Simulation summary

Formula	Symmetry	Case	Method	Remark	Result
bare (100)-oriented germanium surface with asymmetric dimers in a primitive (2×2) pattern	-	C atom (bonded to 3 H and C; 3.1 Å above the adsorbate-free surface's top heavy atom) of intact adsorbed AlEt3, 0.78 nm⁻² coverage	PBEsol ΔSCF on r2SCAN+rVV10 geometries	its lab check passed, but had no case like this; at best metastable, as a reacted form is lower	EB(C 1s) (adsorbate-free surface E_vac = 0, calibrated to one experimental line) 288.85 eV
a-Ta2O5	-	reaction Ta-O + CH3OH → Ta-OCH3 + H-O of one molecule with one Ta-O bond, a single typical 2.11 Å bond between the attacked Ta (bound to 6 O) and the leaving O (bound to 3 Ta, angles to the bond 104° and 127°)	PBE0-D3(BJ) on r2SCAN+rVV10 geometries	a learned potential made the glass	theoretical HOMO–LUMO gap at Γ of the initial molecule-free cell 5.52 eV; theoretical Γ-point band gap of the supercell in the pre-reaction complex 5.43 eV
beta-Si3N4	P63/m	Cd on Si's site, charge -1, spin 1/2, about Cs symmetry, nucleus: Si with 4 N at 1.72 to 1.73 Å, 1.73 Å from the atom with the most spin, the higher in isotropic coupling's size of 2 such	DD-PBE0 on HSE06 geometries	-	∫(ρ↑ − ρ↓) dV over the atom's Voronoi cell 0.001 electrons
clean InSb(110)	-	reaction GaCl3(g) → GaCl2* + Cl* (dissociative adsorption; GaCl2 goes to the Sb atom and Cl to the In atom) at two bonded surface atoms (bare In and bare Sb), 1.80 nm² cell	r2SCAN+rVV10	not checked against measurements	adsorption energy before reaction, E(adsorbed) − E(separated) -2.06 eV; reaction energy relative to the separated reactants -1.61 eV